DFT results

ordered Sc₀.₇₅Ga₀.₂₅N (space group #123), lattice parameters set to Sc₃InN₄ values | hybrid DFT (HSE06) | theoretical smallest valence-to-conduction band gap at the same k-point: 1.367 eV
rutile HfO2 (space group P42/mnm) | hybrid DFT (HSE06) | theoretical smallest valence-to-conduction band gap at the same k-point: 5.552 eV [expt.: HfO2 (phase not stated): smallest direct gap 5.9 eV]